DFT results

compound  symmetry  case  functional  result
InSi18As6  C2/m  -  r2SCAN  formation energy 0.00 eV per atom
Rh4CsGe3(001) surface  P4/mmm  -  r2SCAN+rVV10  surface energy 0.49 J/m²
Hg8Cd7PdO16  C2/m  -  HSE06  calculated band gap 1.32 eV
ZnBeSi2As4  Pc  neutral point defect V_Zn  r2SCAN  change of the net moment by a vacancy 0.00 μB
Fe2YSi2(105) surface  I4/mmm  -  r2SCAN  surface energy 1.83 J/m²
Li3Ag15SbBr17  P31m  -  r2SCAN+D4  volume 28.1 Å³ per atom
WSi2N4  R3m  -  r2SCAN  electronic permittivity by r2SCAN 6.50
TiBi6F22  P-1  -  r2SCAN  volume 14.7 Å³ per atom